Compound  Symmetry  System  Functional  Remark  Result
the reaction HCOOH* → HCO* + OH* on Ru(0001) precovered with 0.6 cymene per nm²  -  1.59 nm² cell, cymene: p-cymene  optB88-vdW//rev-vdW-DF2  the same calculation in rev-vdW-DF2 missed its lab check on clean surfaces' barriers; any barrier to entering the layer is left out  transition-state energy relative to the gas-phase reactant -0.57 eV
antipolar orthorhombic (Pbca) ZrO2 with Ba on 6.25% of the cation sites and W on 6.25% of the cation sites  -  stress-free, one quasi-random Zr28Ba2W2O64 cell  r²SCAN+rVV10  -  average effective coordination number of Ba 7.1; mean bond length around Ba 2.512 Å; average effective coordination number of Zr 6.6; mean bond length around Zr 2.149 Å; average effective coordination number of W 6.5; mean bond length around W 1.981 Å
amorphous InGaZnO4 cooled from the melt at 270 K/ps  -  O atom (neighbours Ga at 1.82 Å (which has 4 O), In at 2.12 Å (4 O), In at 2.18 Å (6 O), In at 2.47 Å (5 O); 3.09 Å from the defect) at an O vacancy holding one H (charge 0; as H on metal; the missing O was bonded to 2 In, 1 Ga and 1 Zn; nearest metals In at 2.1 Å, Zn at 2.2 Å, In at 2.3 Å, Ga at 3.2 Å and Ga at 3.4 Å)  LAK on r²SCAN geometries  a learned potential made the glass; it may ionize in a larger cell; this form is never the stable one in HSE06  site-projected s spin magnetisation (PAW sphere) 0.009 electrons; np↑ − np↓ within the atomic PAW sphere 0.046 electrons
Si2H6* splitting into 2 SiH3* on Si-terminated TaSi2(10-12) precovered with 9.2 Cl per nm²  -  slab cell with a surface area of 1.53 nm²  harmonic transition-state theory on RPBE//rev-vdW-DF2  the surface itself rearranges; the layer rearranges into a lower form than its reference; it may split as it lands; the layer has a lower arrangement that the search missed; counts from the reactant's rearranged layer; the top may be too high, as its layer is in a higher form than the reactant's; may include a further rebuilding of the surface; the layer is metastable; only an estimate, as no saddle converged; the reactant is unbound in this method, so this means little  200 °C forward rate constant, log10(k/s⁻¹) -30.3; 300 °C forward rate constant, log10(k/s⁻¹) -23.5; 400 °C forward rate constant, log10(k/s⁻¹) -18.7
hydroxylated monoclinic HfO2(-111), with 2.3 terminal OH and 2.3 bridging OH per nm²  -  reaction O-H* + NiCp2 → O-Ni(C5H5)* + CpH (first ligand exchange), 1.31 nm² cell  RPBE//r²SCAN+rVV10  not checked against measurements; a structure isn't fully relaxed  energy of the separated products relative to the separated reactants 0.76 eV; ΔE_des of the gaseous product -0.20 eV
intermetallic Ni2Al3  P-3m1, #164  free-standing (11-20) slab, 1.4 nm thick,, 7-layer slab at 300 K, current in the [1-100] direction  PBEsol on rescaled r²SCAN geometries  not checked against measurements  ballistic Landauer conductance per width 11.0 G₀/nm; area-specific ballistic conductance G_bal/A 0.607 ×10¹⁵ S/m²; conductance per unit cross section relative to bulk in the ballistic limit 1.00; bulk-normalized conductivity (CRTA, same τ as bulk) 0.687
R3m InGaZnO4 with W substituted for 6.25% of the Ga atoms (7.7×10²⁰ cm⁻³)  -  Ga and Zn in different layers, q = 0 dopant with periodic images, r2SCAN lattice of the undoped host, site point group 3m, no SOC  LAK on r²SCAN geometries  not checked against measurements; another form is close in energy, and other methods may prefer it  Fermi energy referenced to the CBM (RBA, dopant-free host, same electron density) 0.971 eV; g(EF) of the undoped host in the rigid-band model at equal electron concentration 1.5e+21 per eV per cm³
moly disilicide  I4/mmm, #139  interstitial Ga diffusion  r²SCAN  -  magnetic moment of Ga at the transition state 0 μ_B; relaxation volume at the saddle point 22.3 Å3; shortest Ga-Si interatomic distance at the saddle point 2.24 Å; shortest Ga-Mo interatomic distance at the saddle point 2.47 Å